First-principles data

hexagonal AlGaZr4C2 (space group P-6m2)
functional: DFT (r2SCAN)
remark: metallic, and in good metals electrons carry most of the heat
bulk/shear modulus ratio: 1.39
longitudinal speed of sound: 6.69 km/s
transverse sound velocity: 4.05 km/s
Debye velocity: 4.48 km/s
Debye temperature (ΘD): 516 K
κph,min: 1.2 W/(m K)